Calculated properties

compound & functional & remark & hopping rate per path in the easiest direction at 25 °C [s⁻¹] & hopping rate per path in the easiest direction at 100 °C [s⁻¹] & hopping rate per path in the easiest direction at 250 °C [s⁻¹] & hopping rate per path in the easiest direction at 400 °C [s⁻¹] \\
\hline
a single Ru adatom on Cu(111) with Sn in a quarter of its top layer & transition-state theory on RPBE with r²SCAN+rVV10's prefactor & not checked against measurements; functionals disagree on its spin; the added element's arrangement is assumed & 220000 & 5.6e+06 & 2.3e+08 & 1.8e+09 \\